[HSE06 hybrid DFT] α-gallium mononitride, arsenic-for-nitrogen substitution, charge +1, spin 1/2, about C1 symmetry, nucleus: N with 4 Ga at 1.91 to 1.97 Å, 3.23 Å from the atom with the most spin: ¹⁴N principal hyperfine coupling constant (smallest in magnitude) = 3.01 MHz, ¹⁴N A-tensor eigenvalue of intermediate magnitude = 3.06 MHz, A(¹⁴N) principal value (largest in magnitude) = 19.1 MHz, part of the ¹⁴N hyperfine constant a_iso due to core-electron spin polarization = -5.44 MHz
[r2SCAN meta-GGA] interstitial H near the interface of amorphous HfO2 on amorphous In3GaZn2O8, 3.0 Å into the amorphous In3GaZn2O8 from interface 1, bonded to 1 O at charge +1, bonded to 1 Hf + 1 Zn at charge -1 (remark: one site in one model; a metastable level in HSE06; the glass itself may hold the carrier; its depth differs with its charge; the same calculation in HSE06 missed its lab check): thermodynamic transition level ε(0/-1) relative to the valence band maximum of amorphous In3GaZn2O8 = 0.31 eV
[LAK on r2SCAN geometries] amorphous InGaZnO4 (a-InGaZnO4), O atom (bonded to 1 In, 1 Ga and 2 Zn at 1.84 to 2.27 Å), defect-free, melt-quenched sample 2 (remark: such values missed their lab check; a learned potential made the glass): ¹⁷O QCC (C_Q) = -2.91 MHz
[transition-state theory on rev-vdW-DF2//r2SCAN+rVV10] bare W(110), reaction [C5H7O2]* + HfCp2Cl2 → Cl* + [C5H7O2]Hf(C5H5)2Cl* (HfCp2Cl2 = dichlorobis(cyclopentadienyl)hafnium) at a full inhibitor layer of acetylacetone (enol) (bound by Hacac → C5H7O2* + ½ H2; 2.7 per nm²), 1.48 nm² cell, gas at 10 Pa (remark: not checked against measurements; an unconfirmed saddle; with estimated vibrations): log10 of the site-normalized net reaction rate in s⁻¹ at 150 °C, with competing channels neglected = -23.0, log10 of the site-normalized net reaction rate in s⁻¹ at 250 °C, with competing channels neglected = -19.0, log10 of the site-normalized net reaction rate in s⁻¹ at 350 °C, with competing channels neglected = -16.3
[r2SCAN meta-GGA] non-crystalline In-Zn oxide of metal composition In:Zn = 1:2, O atom (bonded to 1 In and 3 Zn at 1.90 to 2.15 Å), defect-free, melt-quenched sample 1 (remark: such values missed their lab check; a learned potential made the glass): ¹⁷O QCC (C_Q) = -2.68 MHz, quadrupolar asymmetry parameter ηQ = 0.61
[DFT (PBEsol)] a 3-atom Rh cluster on bare monoclinic HfO2(-111), lowest form found, unreacted with the surface (remark: the same calculation in r2SCAN+rVV10 missed its lab check): energy per atom relative to the bulk metal = 2.55 eV, average binding energy per atom of the supported cluster, free-atom reference (positive = bound) = 4.13 eV
[HISS] H_i near the a-HfO2/1L-MoS2 interface, 4.3 Å from interface 1 in a-HfO2, coordinated by 1 Hf and 1 O in the +1 charge state and by 2 Hf in the -1 charge state (remark: one site in one model; one charge is only metastable; the same calculation in HSE06 missed its lab check): Fermi level at the +1/0 charge-state crossover, relative to the monolayer MoS2 VBM = 5.08 eV
[rev-vdW-DF2] CH2C(ads) → CHC(ads) + H(ads) on Si-terminated NbSi2(10-12): C–H distance in the transition state, breaking bond = 1.48 Å, transition-state imaginary-mode wavenumber with immobile slab atoms, sign dropped = 843 cm⁻¹, total net Bader charge of the adsorbed species in the TS geometry = -2.37 e, ZPE correction to the forward barrier = -0.14 eV
[rev-vdW-DF2] Al(N(CH3)2)2(CH3O) adsorbed on Al-terminated Al3Ta(110) (remark: this method missed its lab check on binding energies): Gibbs adsorption energy within the harmonic approximation at 200 °C and 10 Pa = -1.69 eV, Gibbs adsorption energy within the harmonic approximation at 300 °C and 10 Pa = -1.34 eV, Gibbs adsorption energy within the harmonic approximation at 400 °C and 10 Pa = -0.99 eV
[scalar-relativistic MP2] isolated Al⁰–Fe⁰ atom pair, lowest electronic state found, unrestricted calculation (remark: less sure, as one determinant describes the pair poorly; unlike r2SCAN's): net number of unpaired spins at a separation of 1.3 Å = 1, net number of unpaired spins at a separation of 1.8 Å = 5
[harmonic transition-state theory on RPBE//rev-vdW-DF2] MoO2Br2* + BH2* → MoO2Br* + BH2Br* on Mo(111) (remark: only an estimate, as no saddle converged; a reactant or product has no intact minimum): log10 of the site-normalized forward rate constant in s⁻¹ at unit coverages, 200 °C = -2.7, log10 of the site-normalized forward rate constant in s⁻¹ at unit coverages, 300 °C = 0.0, log10 of the site-normalized forward rate constant in s⁻¹ at unit coverages, 400 °C = 1.9
[r2SCAN+rVV10] Sc-doped wurtzite AlN with Sc on 50% of cation sites, confined to alternate (0001) planes, fully relaxed Al24Sc24N48 supercell: average Bader charge per Sc atom = 1.87 e, average Bader charge per Al atom = 2.48 e, average Bader charge per N atom = -2.17 e
[transition-state theory on optB88-vdW//r2SCAN+rVV10 (no better than guessing on published processes)] bare Si(100), with buckled dimers (p(2×2)) versus amorphous Si2N2O with 1.7 NH2, 3.4 OH and 3.4 NH per nm², initial uptake of B2H6 with no inhibitor, precursor at 10 Pa (remark: r2SCAN+rVV10 missed its lab check on sticking probabilities; first steps on ideal surfaces, not a film's selectivity; one patch of a glass that a learned potential made; the limits are for a further step that takes 1 s or no time; the slab has a lower form; this approach missed its lab check on selectivity; uptake on Si2N2O may be too low; uptake on bare Si may be too low): lower bound on log10 of the ratio of the uptake rate on bare Si to that on Si2N2O at 400 °C = 2.9, lower bound on log10 of the ratio of the uptake rate on bare Si to that on Si2N2O at 500 °C = 0.9, lower bound on log10 of the ratio of the uptake rate on bare Si to that on Si2N2O at 600 °C = -0.7, upper-bound log10 relative uptake rate on clean, unpassivated Si with respect to Si2N2O at 400 °C = 5.5, upper-bound log10 relative uptake rate on clean, unpassivated Si with respect to Si2N2O at 500 °C = 4.8, upper-bound log10 relative uptake rate on clean, unpassivated Si with respect to Si2N2O at 600 °C = 4.2
[DD-RSH-CAM] diamond cubic elemental silicon [Fd-3m, No. 227], substitutional chromium dopant (remark: may be too deep; this method missed its lab check on levels): no-phonon line energy for hole trapping by the defect in charge state -1 = 0.87 eV
[PBEsol + Landauer transport] Σ21 (541)[-111] symmetric tilt grain boundary in bcc Ta (remark: the same calculation in r2SCAN missed its lab check): resistance-area product = 0.544 fΩ m², mean electron reflection probability = 49.0 %, area-normalized Landauer conductance = 0.8999 ×10¹⁵ S/m²
[r2SCAN on r2SCAN+rVV10 geometries] bare (0001)-oriented cobalt surface, surface Co atom (bonded to 9 Co, and to C of the adsorbate; 0.1 Å above the adsorbate-free surface's top heavy atom; one of 3 alike) beside reacted AlMe2Cl (split into CH3Al (on Co), CH3 (on Co) and Cl (on Co)), θ = 1.19 nm⁻² (remark: other products may be lower): Bader charge on Co in the ground state = 0.12 e, q_Bader(Co) with the core hole (hole charge included) = 0.00 e, local spin magnetic moment on Co in the ground state = 1.83 μ_B, m_spin at the Co site (core hole present) = 0.48 μ_B, range (max − min) of Co 2p3/2 shifts over like atoms in the initial-state approximation = 0.05 eV
[r2SCAN meta-GGA] beta-Si3N4 [P63/m], C on Si's site next to O on N's site, charge -2, C1 symmetry, atom: the defect's C, with 2 N and 1 Si as neighbours: largest eigenvalue of the on-site force-constant matrix (all other atoms held fixed) = 37.0 eV/Å², self-force constant along the middle principal axis with the rest of the lattice frozen = 30.7 eV/Å², minimum principal value of the onsite force-constant tensor Φii (all other atoms clamped) = 8.67 eV/Å²
[RPBE at r2SCAN's lattice] wurtzite zinc monoxide [P6_3mc, No. 186], nitrogen-for-oxygen substitution next to an interstitial hydrogen atom, charge 0, Cs symmetry, local vibrational mode: the 3rd highest of 3, a bend or wag of H across its bond to N: harmonic frequency = 752 cm⁻¹
[r2SCAN ΔSCF] 4H-carborundum, interstitial ruthenium atom, 4H polytype, charge +2, atom: Si with 4 C at 1.77 to 2.01 Å and 1 Ru at 2.16 Å, 2.2 Å from the defect (remark: such values missed their lab check; the frozen core may make Si's shifts 10 to 20% too large): Si 2p binding energy shift with respect to the corresponding site in the pristine bulk = 1.37 eV, ΔEB(Si 2p) relative to the perfect-crystal Si site average = 1.39 eV, initial-state contribution to the Si 2p core-level shift relative to the same site in the perfect crystal = 1.55 eV, final-state contribution to the Si 2p core-level shift relative to the same site in the perfect crystal = -0.18 eV
[r2SCAN with semicore states] non-crystalline Ga-Zn oxide of metal composition Ga:Zn = 1:5, Zn atom (bonded to 4 O at 1.91 to 2.06 Å) (the higher in coupling of 2 such), defect-free, melt-quenched sample 2 (remark: such values missed their lab check; a learned potential made the glass): ⁶⁷Zn C_Q = 24.0 MHz
[rev-vdW-DF2//r2SCAN+rVV10] non-crystalline SiO2 with 4.1 surface OH groups per square nanometer, reaction O-H* + AlMe2(OiPr) → O-AlMe2* + iPrOH (AlMe2(OiPr) = isopropoxodimethylaluminium) at a full inhibitor layer of (dimethylamino)trimethylsilane (bound by SiMe3(NMe2) + H* → SiC3H9* + C2H7N; 2.8 per nm²), 1.45 nm² supercell (remark: not checked against measurements; one patch of a glass that a learned potential made; the slab has a lower form): energy of the transition state with respect to the separated reactants = 0.31 eV, activation barrier relative to the adsorbed state = 0.83 eV, reaction energy with the products still adsorbed, referenced to the separated reactants = -0.31 eV, ΔE, separated reactants → separated products = -0.19 eV
[PBE0-D3(BJ)//ωB97X-D3(BJ)] gaseous CrO(OH), name: hydroxooxochromium (remark: not checked against measurements): adiabatic ionisation energy = 8.77 eV, vertical first electron affinity = 0.64 eV, adiabatic electron affinity = 1.18 eV
[DFT (PBEsol)] Σ59 (553)[1-10] symmetric tilt grain boundary in CsCl-type RhAl (remark: not checked against measurements): separation work = 3.35 J/m²
[rev-vdW-DF2] RuF5* + SiCl3* → RuF4* + SiCl3F* on Ru/Si-terminated RuSi(110) (CsCl-type) (remark: this method missed its lab check; only an estimate, as no saddle converged; further bonds break past the saddle): energy barrier measured from the isolated adsorbed reactants = 0.94 eV